InGa2B2Bi5 (R3m), +2.4% biaxial strain in the (0001) plane by DFT-PBEsol (remark: doubtful) => E(ε) − E(0) 8.430 meV/atom
Mn₂Co₂Ni₃ intermetallic (Cmmm, #65) by DFT-PBEsol (remark: not the ground state) => atomic volume 10.6 A^3/atom